compound & symmetry & case & theory & remark & result & experimental value \\
\hline
EuAgAl3 & I4mm & - & HSE06 & - & net magnetic moment 1.4 μB/atom & - \\
Sc2Hf5ZrN8 & I4/mmm & -1% (110) biaxial strain & r2SCAN & - & computed band gap 0.0 eV & - \\
WRu8 & I4/mmm & - & PET-OMat-S (machine-learned potential) & - & elastic constant C44 207.0 GPa; Poisson's ratio (Hill average) 0.278; longitudinal speed of sound in a polycrystal 6.127 km/s; transverse speed of sound in a polycrystal 3.399 km/s; elastic Debye temperature 466.7 K & - \\
Sc6RuSe2 & P-62m & - & HSE06 & doubtful: it includes the strain energy of another functional's geometry & formation energy -0.9 eV/atom & - \\
Co4MgIn3 & P4/mmm & - & PBEsol & - & elastic constant C33 206.0 GPa; elastic constant C44 96.22 GPa; Poisson's ratio (Hill average) 0.279; longitudinal speed of sound in a polycrystal 5.162 km/s; transverse speed of sound in a polycrystal 2.858 km/s; elastic Debye temperature 391.5 K & - \\
Ag3In2 & P-3m1 & - & PET-OMat-S (machine-learned potential) & - & elastic Debye temperature 159.1 K & - \\
VRu3 & Pm-3m & - & MACE-MPA-0 (machine-learned potential) & - & volume 14 Å³/atom & - \\
Ga2AlN2P & P6_3mc & -3% axial strain in the [1-100] direction & HSE06 & - & computed band gap 0.0 eV & - \\
CuCd2GaTe4 & Pmn2_1 & - & r2SCAN & - & formation energy -0.4 eV/atom & - \\
InGa3Te2Se2 & Cm & - & PET-OMat-S+D3(BJ) (machine-learned potential) & - & bulk modulus 27 GPa & - \\
Fe3CoMnNi & P4mm & -0.8% (001) biaxial strain & optB86b-vdW & - & net magnetic moment 1.8 μB/atom & - \\
UFeGa & P-62m & +2.4% axial strain in the [0001] direction & PBEsol & - & net magnetic moment 0.2 μB/atom & - \\
ordered AlP0.75As0.25 & R3m & - & PBEsol & - & volume 21 Å³/atom & - \\
Ca2CuRh3 & R-3m & - & LDA & doubtful: it includes the strain energy of another functional's geometry & formation energy -0.4 eV/atom & - \\
MgZrF6 & P4/mmm & +0.8% biaxial strain in the (001) plane & r²SCAN+SOC & - & volume 17 Å³/atom & - \\
V2S3 & R-3c & - & PBEsol & - & volume 15 Å³/atom & - \\
Sr2PtCd3Ga4 & P-4m2 & at the lattice parameters of Sr2PtZn3Ga4 & r²SCAN+SOC & - & density of states within about 0.2 eV of the Fermi level 0.386 states/eV per atom & - \\
AuInS2 & P4_2/m & -0.5% (001) biaxial strain & LAK & - & computed band gap 3.1 eV & - \\
Sn6GeSi5 & P3m1 & +1.5% (11-20) biaxial strain & r2SCAN & - & lattice constant a 4.274 Å; lattice constant c 21.45 Å; density 4.590 g/cm³; mean distance to the nearest neighbour 2.556 Å; shortest distance from Si to its first shell of neighbours 2.392 Å; longest distance from Si to its first shell of neighbours 2.639 Å & - \\
Nb2Cu3Al & P63/mmc & - & MACE-MPA-0 (machine-learned potential) & - & bulk modulus 153 GPa & - \\
TiBi2FeO6 & R3 & - & optPBE-vdW & - & largest spin moment on one atom 3.520 μB & - \\
Ti5Al2C3 MAX phase & - & -1% axial strain in the [11-20] direction & HSE06 & - & volume 13 Å³/atom & - \\
MgZrIn & P4/nmm & - & r2SCAN & - & density of states within about 0.2 eV of the Fermi level 0.617 states/eV per atom & - \\
MgGaAlS3Se & Cm & - & SCAN & doubtful: it includes the strain energy of another functional's geometry & formation energy -1.2 eV/atom & - \\
Ca2W2N5 & C2/m & - & TM & - & density of states within about 0.2 eV of the Fermi level 0.192 states/eV per atom & - \\
WBO4 & I-4 & - & BLYP & - & computed band gap 0.0 eV & - \\
Ca2LaIn9 & I4/mmm & I4/mmm ordering, 56% unlike pairs & HSE06 & doubtful: it includes the strain energy of another functional's geometry & energy relative to the P4/mmm order 3.247 meV/atom & - \\
orthorhombic tridymite (SiO2) & C222_1 & shear strain of +5.4% between the [001] and [100] directions & r2SCAN & - & mean electron effective mass 0.55 m_e & SiO2 (amorphous): electron mass 0.5 m_e (film, tunnelling effective mass, thermally grown thin oxide, Fowler-Nordheim tunnelling) \\
HfRu5Si4 & P4/mmm & - & r²SCAN+SOC & doubtful: it includes the strain energy of another functional's geometry & formation energy -0.6 eV/atom & - \\
Ru4Co2NiAl7 & C2/m & - & PET-OMat-S (machine-learned potential) & - & shear modulus (Hill average) 109.8 GPa; Young's modulus (Hill average) 275.3 GPa; Poisson's ratio (Hill average) 0.253; longitudinal speed of sound in a polycrystal 6.829 km/s; transverse speed of sound in a polycrystal 3.926 km/s; elastic Debye temperature 554.8 K & - \\
AlB2-type TaB2 & - & +2.4% axial strain in the [11-20] direction & r2SCAN & - & mean transverse strain -0.613 % & - \\
TiRhPtCu & Pmmm & P = 3 GPa & PBEsol & - & volume 13 Å³/atom & - \\